First-principles data

r2SCAN run on Lu₃SnB (No. 221) finished: magnetic moment = 0.0 μ_B/atom
r²SCAN+rVV10 run on ScTaO₃S (No. 2) finished: formation enthalpy = -3.0 eV/atom